Computed values

Task: estimate the optB88-vdW//rev-vdW-DF2 result for Mo(NH₃)Br₂* decomposition to Mo(NH₂)Br₂* + H* over Mo/N-terminated β-Mo₂N(001) (remark: this method puts whole depositions too far uphill).
Answer: reaction energy at infinite separation of the adsorbed species -0.25 eV

Q: What does B2GP-PLYP-D3(BJ)//ωB97X-D3(BJ) give for the gas-phase dissociative ionization e⁻ + InH(NEtMe) → InH⁺ + NEtMe + 2 e⁻ (remark: not checked against measurements)?
A: The E_th (thermochemical, 0 K) is 9.06 eV.

Task: estimate the r²SCAN on r²SCAN+rVV10 geometries result for C in place of N at the 180° domain wall on (21-30) in wurtzite AlN (an IDB* with a kink every 2½ cells, whose step moves those kinks, at +2% biaxial strain across the polar axis, charge -1, one defect per 82 Å² of wall) (remark: not checked against measurements; uncorrected for its images' field, which can attract the wall).
Answer: ΔE‡ of the domain-wall step through the defect, easier direction 0.688 eV, energy barrier for the DW to step through the point defect, hard direction of motion 0.690 eV, overall energy barrier for the domain wall to pass the defect, easier direction 0.868 eV and overall migration barrier of the domain wall past the defect in the harder direction 0.882 eV

Task: estimate the BEEF-vdW on rescaled rev-vdW-DF2 geometries result for the Pt_Cu defect 3.7 Å below the Cu(110) surface (remark: the same calculation in rev-vdW-DF2 missed its lab check on pure metals).
Answer: Pt_Cu defect formation energy with chemical potentials from solid Pt and solid Cu -0.60 eV

Task: estimate the rev-vdW-DF2//r²SCAN+rVV10 result for the reaction Ni(py)* + pyridine(g) → Ni(py)2* (py = pyridine) at a top Ni atom (originally bonded to 5 Cl) on (101̄4) facet of NiCl₂ (1.44 nm² cell) (remark: not checked against measurements; its electronic state is in doubt).
Answer: energy of reaction for ligand uptake -0.06 eV

Task: estimate the transition-state theory on PBE0-D3(BJ) result for the gas-phase reaction Ga(dmap)3 + H2O → Ga(OH)(dmap)2 + Hdmap (dmap: 1-dimethylamino-2-propoxo) (remark: not checked against measurements; the barrier from the reactants' complex may be much higher).
Answer: lg(k′/s⁻¹) at 200 °C and 100 Pa coreactant partial pressure, pseudo-first-order -0.5, lg(k′/s⁻¹) at 300 °C and 100 Pa coreactant partial pressure, pseudo-first-order -0.1 and lg(k′/s⁻¹) at 400 °C and 100 Pa coreactant partial pressure, pseudo-first-order 0.1

Task: estimate the DD-PBE0 on HSE06 geometries result for interstitial Ge in diamond cubic Si (Fd-3m) (charge +1, spin 1/2, about C3v symmetry, nucleus: Si with 4 Si at 2.35 to 2.36 Å, 5.76 Å from the atom with the most spin, mean of 3 alike) (remark: this charge is never the stable one; probably depends on the cell's size; the isotropic part lacks core polarization).
Answer: ²⁹Si isotropic hyperfine coupling constant -28.1 MHz and b(²⁹Si) (A∥ = a + 2b) -0.14 MHz

Task: estimate the transition-state theory with Eckart tunneling on CCSD(T)//ωB97X-D3(BJ) result for the formation of Zn(CH₃CH)(C₂H₅) and CH₄ from Zn(C₂H₅)₂ and CH₃ via gas-phase abstraction (remark: this method's rates of abstraction were about tenfold off measurements; its basis overbinds saddles with such heavy atoms, so the barrier is probably too low).
Answer: base-10 logarithm of the limiting high-pressure rate constant k_∞ in cm³ molecule⁻¹ s⁻¹ at 100 °C -18.2, base-10 logarithm of the limiting high-pressure rate constant k_∞ in cm³ molecule⁻¹ s⁻¹ at 200 °C -17.1, base-10 logarithm of the limiting high-pressure rate constant k_∞ in cm³ molecule⁻¹ s⁻¹ at 300 °C -16.4 and base-10 logarithm of the limiting high-pressure rate constant k_∞ in cm³ molecule⁻¹ s⁻¹ at 400 °C -15.8

Task: estimate the DFT-r2SCAN result for an excess fluorine atom in a-WN (in one cell, at the most stable site, with nearby atoms W 2.04, W 2.04, N 2.32, N 2.34 Å away, without zero-point energy) (remark: not checked against measurements; a learned potential made the glass).
Answer: incorporation energy per atom at the most stable site (F₂ gas reference) -2.85 eV

Task: estimate the r²SCAN-D4//ωB97X-D3(BJ) result for the gas-phase dissociative electron attachment e⁻ + InMe2(NHtBu) → InMe(NHtBu) + CH3⁻ (remark: not checked against measurements).
Answer: E_th (thermochemical, 0 K) 2.57 eV

Q: What does rev-vdW-DF2 give for an adlayer of acac on Si-terminated PtSi(011) (axes b < a < c) (1.58 nm² cell, acac: acetylacetonate)?
A: The WF at 0.6 per nm² is 4.17 eV, the layer-averaged Bader charge of the adsorbates at a surface density of 0.6 nm⁻² is -1.08 e, the WF at 1.3 per nm² is 3.73 eV, the layer-averaged Bader charge of the adsorbates at a surface density of 1.3 nm⁻² is -1.17 e, the WF at 1.9 per nm² is 3.41 eV and the layer-averaged Bader charge of the adsorbates at a surface density of 1.9 nm⁻² is -1.24 e.

Task: estimate the DFT-HSE06 result for substitutional calcium on the aluminum site in sapphire (Al₂O₃).
Answer: d_min(Ca–O), q = +1 2.08 Å, Ca displacement from the ideal lattice site, charge state +1 0.31 Å, d_min(Ca–O), q = 0 2.07 Å, Ca displacement from the ideal lattice site, charge state 0 0.30 Å, d_min(Ca–O), q = -1 2.06 Å and Ca displacement from the ideal lattice site, charge state -1 0.26 Å

Task: estimate the RPBE ΔSCF on r²SCAN+rVV10 geometries result for an O atom (bonded to N) of gaseous tricarbonyl(nitrosyl)cobalt (Co(CO)3(NO)) (isolated molecule).
Answer: E_B(O 1s) (E_vac = 0, calibrated to one experimental line) 540.12 eV and ΔBE(O 1s) vs. gas-phase H₂O (reference O bonded to 2 H) 0.22 eV

Task: estimate the rev-vdW-DF2 result for SiBr2I adsorbed on Si-terminated Mo3Si(110).
Answer: adsorbate net charge from Bader charge analysis -0.40 e, change in work function due to adsorption of one adsorbate per 1.35 nm² 0.20 eV and highest adsorbate normal-mode frequency (harmonic approximation) 417 cm⁻¹

Q: What does TASK on r²SCAN geometries give for phosphorus-doped 4H-SiC (P6_3mc) containing 3.0×10²¹ cm⁻³ of substitutional P_Si (6.25% of that sublattice) (periodic array of neutral dopants, site beside 4 C (quasi-cubic), at the undoped r2SCAN lattice, site symmetry 3m, no spin-orbit coupling) (remark: the same calculation in HSE06 missed its lab check; another form is close in energy, and other methods may prefer it)?
A: The electron optical mass parallel to c for the rigid-band host at equal carrier concentration is 1.26 m₀ and the m_opt,⊥c (undoped host, RBA, matched electron concentration) is 0.376 m₀.

Task: estimate the optB88-vdW//rev-vdW-DF2 result for HN(CH₃)₂* on Al/Ir-terminated IrAl(110) (remark: the same calculation in rev-vdW-DF2 missed its lab check on binding energies).
Answer: harmonic Gibbs free energy of adsorption at 10 Pa and 200 °C 0.03 eV, harmonic Gibbs free energy of adsorption at 10 Pa and 300 °C 0.28 eV and harmonic Gibbs free energy of adsorption at 10 Pa and 400 °C 0.52 eV

Q: What does rev-vdW-DF2 + harmonic transition-state theory give for inward hopping of C atoms at the stepped (321) facet of Mo (1.8 C atoms/nm², from its most stable site on the surface to that up to 2.15 Å deep)?
A: The decadic logarithm of the 200 °C rate coefficient in s⁻¹ is -6.0, the decadic logarithm of the 300 °C rate coefficient in s⁻¹ is -2.7 and the decadic logarithm of the 400 °C rate coefficient in s⁻¹ is -0.4.

Task: estimate the ωB97X-D3(BJ) result for the WOCl₄ + Si₂H₆ → WH(O)Cl₃ + SiH₃SiH₂Cl TS (ligand exchange, gas phase) (singlet path).
Answer: r(W–Cl) for the bond being broken 2.58 Å, W-Cl Mayer bond order (breaking bond) 0.50, r(Si–H) for the bond being broken 1.69 Å, Si-H Mayer bond order (breaking bond) 0.38, length of the forming W–H bond 1.79 Å and W–H Mayer bond order (forming bond) 0.50

Task: estimate the r²SCAN+rVV10 result for the reaction Si-C + HCl → Si-Cl + H-C of one molecule with one Si-C bond in CH₂-bridged OSG (SiCOH) with CH₂ at 25% of the bridging sites (modeled as Si₃₂C₁₆O₄₈H₃₂) (at one 1.9 Å bond picked for a low product, with the attacked Si bonded to 1 O and 3 C, and the leaving C to 2 H and 2 Si at angles of 108°, 109° and 117° to the bond, at the transition state) (remark: the glass is a bond-switching model).
Answer: q_Bader(attacked Si) 2.85 e, net Bader charge on the departing C -1.22 e, partial charge (Bader) on the molecule's Cl -0.61 e and AIM charge on the hydrogen atom being transferred 0.25 e

Q: What does PW6B95-D3(BJ)//ωB97X-D3(BJ) give for the exchange reaction WF₆(g) + Al(C₂H₅)₃(g) → W(C₂H₅)F₅(g) + Al(C₂H₅)₂F(g) (remark: not checked against measurements)?
A: The enthalpy of activation at 298 K (singlet pathway, from separated reactants) is 7.8 kJ/mol.

Task: estimate the r²SCAN-D4//ωB97X-D3(BJ) result for the SO₂Br + Br channel of gas-phase SO₂Br₂ dissociation (remark: not checked against measurements).
Answer: bond strength (BDE, 0 K) 1.84 eV

Q: What does PBEsol on r²SCAN+rVV10 geometries give for a free-standing (001) slab of polar orthorhombic (Pca21) HfO₂ with 6 cation layers (polar axis c, 1×2 cell, with 2 × (OH⁻ added on the positive face and H⁺ added on the negative face), doped with 2 Sc for Hf and 1 O vacancy per 52 Å² cell, dopants in the outermost cation layer at the polarization's negative face) (remark: not checked against measurements)?
A: The solution energy (taking up bixbyite Sc2O3 and giving off monoclinic HfO2) is -0.298 eV per Sc.

Task: estimate the r²SCAN+rVV10//rev-vdW-DF2 result for CH₂NH on Al-terminated θ-CuAl₂(001) (remark: the same calculation in rev-vdW-DF2 missed its lab check on binding energies).
Answer: harmonic Gibbs free energy of adsorption at 10 Pa and 200 °C -1.48 eV, harmonic Gibbs free energy of adsorption at 10 Pa and 300 °C -1.21 eV and harmonic Gibbs free energy of adsorption at 10 Pa and 400 °C -0.93 eV

Q: What does ωB97M-V//ωB97X-D3(BJ) give for the gas-phase dissociation CuCp(NCMe)⁺ → CuCp + MeCN⁺ (NCMe: acetonitrile) (remark: not checked against measurements)?
A: The energy change on dissociation at 0 K is 6.64 eV.

Task: estimate the scalar-relativistic ωB97M-V result for an isolated pair of neutral Cr and Pb atoms (lowest electronic state found, classical scattering by the repulsive part of the potential, by centre-of-mass energy) (remark: not checked against measurements).
Answer: transport cross section at 100 eV 4.94 Å², transport cross section at 300 eV 3.03 Å², transport cross section at 1000 eV 1.65 Å² and transport cross section at 3000 eV 0.895 Å²

Q: What does LAK give for Lu₃BC₃ (Cmcm, orthorhombic) (r2SCAN structure, axes a < b < c)?
A: The average Fermi velocity is 4.59 ×10⁵ m/s.

Task: estimate the ωB97M(2)//PBE0-D3(BJ) result for the gas-phase reaction MoCl2(OiPr)3 → MoCl2(OiPr)2 + OiPr (remark: not checked against measurements).
Answer: bond dissociation enthalpy at 298 K 291.4 kJ/mol

Task: estimate the r²SCAN-D4/SMD//B3LYP-D4 result for Si-Si bond cleavage in SiH₂(OH)-SiF₃ (a cluster model of silicon) by HF₂⁻ in aqueous solution (3 further explicit waters, etchant at 1 mol/L, associative path) (remark: this method missed its lab check).
Answer: G(reactant complex) − G(separated reactants) at 25 °C 1.5 kJ/mol, activation free energy from the separated reactants to the first transition state (Si–F bond formation) at 25 °C 19.9 kJ/mol, ΔG for forming the first intermediate, an adduct, from the separate reactants at 25 °C 0.6 kJ/mol, G(TS2) − G(separated reactants) for the Si–Si bond-breaking step at 25 °C 17.1 kJ/mol, G(INT2) − G(separated reactants) at 25 °C (bond broken, new group on the center) 9.5 kJ/mol and free energy of the third transition state (Si–F bond forming, hydrogen transfer) with respect to the isolated reactants at 25 °C 26.0 kJ/mol

Q: What does PBEsol + Boltzmann transport give for α-Ti (P6₃/mmc, hexagonal) (remark: the lattice has imaginary phonons at 295 K in one or more functionals; the mean free path is too short for Boltzmann transport to be reliable)?
A: The a-axis electron mean free path at 295 K, ρλ/ρ_ph is 2.48 nm, the c-axis electron mean free path at 295 K, ρλ/ρ_ph is 2.05 nm, the electron mean free path along [100], weighted by contribution to the current, at 295 K is 2.79 nm and the λ_e along c (current-weighted, T = 295 K) is 2.57 nm.

Q: What does PBE0-D3(BJ)/SMD//B3LYP-D4 with no outer waters give for the reaction of aqueous [Pb(H₂O)₆]2+ with F- to form [PbF(H₂O)₃]+ and 3 H₂O (remark: the same calculation in ωB97M-V/SMD missed its lab check; the method's mean absolute error on like measurements is 8.8 log units)?
A: The log10 of the association constant at 25 °C is 17.7.

Q: What does HSE06 on r²SCAN geometries give for the intrinsic Frank partial in SiC (F4̄3m, cubic) (Burgers vector 1/3⟨111⟩, line along ⟨110⟩, fault plane (111), lowest core structure found, dipole array with cores 13 Å apart) (remark: this method missed its lab check; the cell has little or no gap, so it may not be converged)?
A: The highest occupied level relative to the bulk VBM, over both cores (bulk band gap 2.23 eV) is 1.95 eV and the lowest unoccupied level relative to the bulk VBM (over both cores, bulk band gap 2.23 eV) is 2.28 eV.

Task: estimate the DFT-r2SCAN result for a Ga atom (bonded to 4 O at 1.85 to 1.91 Å) in amorphous In-Ga-Zn oxide (In:Ga:Zn = 4:1:1) (defect-free, quenched sample 2) (remark: such values missed their lab check; a learned potential made the glass).
Answer: ⁷¹Ga QCC (C_Q) 31.5 MHz and EFG tensor asymmetry 0.20